Simulation summary

hexagonal Bi1 N2 Sn1 Ti4 [P-6m2], (11-20) facet, 8.0 Å thick film / MACE-MPA-0 (machine-learned potential) / γ_surf: 1.2 J m-2